The reaction Hf* + F* + Ga(NMe2)3(g) → Hf(NMe2)* + GaF(NMe2)2(g) at a top Hf atom (originally bonded to 6 F; already out on the surface, 6.3 Å from its lattice site) on fluorinated (-111) facet of m-HfO2 carrying 18.3 F per square nanometre (on a reconstructed surface, cell area 1.31 nm²) was studied in r²SCAN+rVV10 (remark: not checked against measurements; includes a rearrangement of the surface; the surface has many rebuilt forms, and lower ones may exist; the surface is metastable, as it has a lower form), where its energy of reaction for ligand uptake equals 0.01 eV.